Computed values

Crystal, System, Theory, "d_min(C–Rh), adsorbate C to surface Rh [Å]", "d_min(H–Rh), adsorbate H to surface Rh [Å]", Longest intra-adsorbate C-H bond length [Å]
CH₂ on the hfac-covered Rh(111) surface (1.3 hfac nm⁻²), "1.57 nm² cell, hfac: hexafluoroacetylacetonate", rev-vdW-DF2, 2.02, 1.84, 1.19